First-principles data

crystal & space group & system & theory & remark & surface energy [J/m²] \\
\hline
Ti₃AuAl₂(110) surface & P4/mmm & 4.0 Å film & HSE06 & doubtful: it includes the strain energy of another functional's geometry & 1.80 \\
ordered Mg₁.₅Zn₀.₅In(110) surface & P4/mmm & 8.9 Å film & MACE-MPA-0 (machine-learned potential) & - & 0.56 \\
Ba₂CaFeO₆(110) surface & Fm3̄m & 8.7 Å film & LDA & doubtful: it includes the strain energy of another functional's geometry & 1.39 \\
ZnIn₂GeN₄(100) surface & I4̄2m & 4.8 Å film & HISS & doubtful: it includes the strain energy of another functional's geometry & 2.88 \\